Simulation summary

[HSE06 on r2SCAN geometries] SiC (P63mc), interstitial O at the C core of the basal 30° Shockley partial, 4H polytype, Burgers vector 1/3⟨1-100⟩, line along ⟨11-20⟩, glide plane (0001), core structure: glide set, with its core atoms paired along the line, one defect per 12.3 Å of line (remark: not checked against measurements): thermodynamically stable defect charge state at the core, midgap Fermi level = 0.00 e, equilibrium charge state q in the bulk for E_F = E_VBM + E_g/2 = 0.00 e, core-site defect level (+2/+1) above bulk E_v = 1.26 eV, core-site defect level (+1/0) above bulk E_v = 1.54 eV, core-site defect level (0/-2) above bulk E_v = 1.91 eV, bulk defect level (0/-2) above E_v = 2.50 eV
[PBEsol on r2SCAN geometries] interstitial Ni atom in sp²-bonded a-BN, midgap Fermi level (remark: not checked against measurements; the glass is a bond-switching model): most stable charge state = 0.00 e
[DD-PBE0 on r2SCAN geometries] interstitial Ta in organosilicate glass (SiCOH) with CH₂ making up a quarter of the inter-silicon bridges, midgap Fermi level (remark: not checked against measurements; the glass is a bond-switching model; no lower charge was tried): most stable charge state = 1 e
[PBEsol on r2SCAN geometries] interstitially incorporated K in amorphous ZnSnO₃, midgap Fermi level (remark: not checked against measurements; a learned potential made the glass): most stable charge state = 1 e
[HSE06 on r2SCAN geometries] interstitially incorporated Co in amorphous SnO₂, midgap Fermi level (remark: not checked against measurements; a learned potential made the glass): most stable charge state = 2 e
[r2SCAN+rVV10 on r2SCAN geometries] interstitially incorporated Co in amorphous Si₄O₅N₂, midgap Fermi level (remark: not checked against measurements; a learned potential made the glass; charge or spin leaves the guest in some cells): most stable charge state = 0.00 e
[HSE06 on r2SCAN geometries] C (carbon) (Fd-3m, no. 227), Sn on C's site at the Lomer edge dislocation, Burgers vector 1/2⟨110⟩, line along ⟨110⟩, glide plane (001), core structure: 5/7 ring, one defect per 10.1 Å of line (remark: not checked against measurements; the crystal between the cell's cores is strongly sheared): thermodynamically stable defect charge state at the core, midgap Fermi level = 0.00 e, equilibrium charge state q in the bulk for E_F = E_VBM + E_g/2 = 0.00 e
[HSE06 on r2SCAN geometries] Si (Fd-3m), interstitial Ru at the perfect screw dislocation, Burgers vector 1/2⟨110⟩, line along ⟨110⟩, core structure: glide set, reconstructed with a double period, one defect per 15.4 Å of line (remark: not checked against measurements): thermodynamically stable defect charge state at the core, midgap Fermi level = 0.00 e, equilibrium charge state q in the bulk for E_F = E_VBM + E_g/2 = 0.00 e, bulk defect level (+1/0) above E_v = 0.12 eV, bulk defect level (0/-1) above E_v = 1.14 eV